TaS3 in C2/m, r2SCAN structure, axes b < c < a | HSE06 + Boltzmann transport with a constant relaxation time (remark: the same calculation in r2SCAN missed its lab check on Hall coefficients for a constant mean free path; without dispersion, so weakly bound layers or chains may lie too far apart; the mean Hall coefficient's sign depends on the scattering that is assumed; may not be converged; so anisotropic that a polycrystal's value can lie far from the mean; numerically unsure, as it hardly conducts in one direction) | ordinary R$_{H}$ at 295 K (low-field limit, directional average, negative if electron-like) 4.67 ×10⁻¹⁰ m³/C
As$_{6}$Cd$_{2}$La$_{3}$ in C2/m, #12, r2SCAN structure, axes b < c < a | r2SCAN with spin–orbit coupling + Boltzmann transport with a constant mean free path (remark: the same calculation in r2SCAN missed its lab check; the mean Hall coefficient's sign depends on the scattering that is assumed; so anisotropic that a polycrystal's value can lie far from the mean; numerically unsure, as it hardly conducts in one direction) | ordinary R$_{H}$ at 295 K (low-field limit, directional average, negative if electron-like) -22.6 ×10⁻¹⁰ m³/C